{"formula": "Ga2LaYO6", "sg": "R32", "xc": "HSEsol", "remark": "doubtful: it includes the strain energy of another functional's geometry", "GaYO3–GaLaO3 mixing energy (R-3c endmembers as reference) [meV atom⁻¹]": 12.06}